Computed values

## amorphous SiO2 film with TiN(001) top and bottom electrodes and 1.7 × 10¹⁴ cm⁻² of extra oxygen, O atom (bonded to 2 Si at 1.62 to 1.71 Å with an angle of 96°; 2.5 Å from the defect's centre; 3.8 Å into the amorphous SiO2 from the electrode's outer plane) at interstitial H (2.0 Å into the amorphous SiO2 from the electrode's outer plane) in a stack
PBEsol ΔSCF on r2SCAN geometries results
remark: atoms' shifts narrowly missed their lab check; one small model of the interface; the shift's zero is unsure by a few tenths of an eV
O 1s CLS vs. the mean BE 3–5.5 Å from the metal in defect-free a-SiO2: -1.19 eV
O 1s core-level shift in the initial-state approximation, referenced to the average over sites 3–5.5 Å from the metal in defect-free a-SiO2: -0.90 eV
final-state term of ΔE_B(O 1s) relative to the mean E_B at 3–5.5 Å from the metal in defect-free amorphous SiO2: -0.29 eV